DFT results

Compound, System, Method, Remark, Potential energy V (zero for the slab at rest with the projectile far away) [eV]
bare (111) face of Pt, "one impact of a neutral 6.8 eV Xe atom, incidence angle 45° from the surface normal, impact parameters 1.31 and 1.61 Å to two top-layer Pt atoms, slab at 0 K, at peak force on the projectile", PBEsol on r2SCAN geometries, "not checked against measurements; one trajectory, not a mean", 1.99
bare (100) face of W, "one impact of a neutral 15 eV He atom, incident along the normal, on a line that passes 1.81 Å from W at the top and 1.89 Å from W at the top, slab at 0 K, at the moment of the greatest force on the projectile", RPBE on r2SCAN geometries, "not checked against measurements; one trajectory, not a mean", 12.41
"bare Si(100), with buckled dimers (p(2×2))", "one impact of a neutral 50 eV Ar atom, incident along the normal, aimed at a point 0.1 Å from the highest Si atom, on a line that passes 0.10 Å from Si at the top and 1.82 Å from Si 1.4 Å below the top, slab at 0 K, at the moment of the greatest force on the projectile", RPBE on r2SCAN geometries, "not checked against measurements; one trajectory, not a mean", 20.61
reorganized amorphous Si3N4 network with fluorine and NH present, "one impact of a neutral 25 eV Ar atom, incident along the normal, aimed at a point 0.1 Å from the highest Si atom, on a line that passes 0.69 Å from F 0.6 Å above the top and 0.10 Å from Si 0.8 Å below the top, slab at 0 K, at the moment of the greatest force on the projectile", r2SCAN, "not checked against measurements; one trajectory, not a mean; a learned potential made the glass", 7.79